DFT results

1. Al16Os7Hf6 (Fm-3m): r2SCAN L* (CIELAB colour) 76, CIE 1976 a* coordinate 2, CIELAB b* -2, colour coordinate C* (CIELAB) 3
2. ScCoRuP2 (I-4m2): r2SCAN L* (CIELAB colour) 74, CIE 1976 a* coordinate 0.00, CIELAB b* 3, colour coordinate C* (CIELAB) 3
3. GaAg5Mg6 (Cmmm): r2SCAN L* (CIELAB colour) 92, CIE 1976 a* coordinate 0.00, CIELAB b* -1, colour coordinate C* (CIELAB) 1
4. TiCr2Mn3 (P4/mmm): r2SCAN L* (CIELAB colour) 70, CIE 1976 a* coordinate 3, CIELAB b* 0.00, colour coordinate C* (CIELAB) 3